compound, system, theory, remark, core-level Ga 2p binding-energy shift (relative to its element's mean in the defect-free film) [eV]
a-GaZnO (Ga:Zn = 2:1), "Ga atom (neighbours O at 1.82, 1.83, 1.88 and 1.89 Å; nearest metal Zn at 2.85 Å; 3.8 Å from the defect) at interstitial H (charge +1; as a hydroxyl; nearest metals Ga at 2.3 Å, Zn at 2.6 Å, Zn at 2.6 Å, Ga at 3.0 Å and Zn at 3.3 Å)", HSE06 ΔSCF on r²SCAN geometries, "not checked against measurements; a learned potential made the glass; without the cell's charged background, about 0.2 eV higher per unit of positive charge", 0.30